Formula; Symmetry; Functional; Result
C2N6Nb5Ta2W; I4mm; DFT (LDA); density of states within about 0.4 eV of the Fermi level 0.424 states/eV per atom
SiGe2N4; P21/m; PBE0@PBE; theoretical band gap 4.98 eV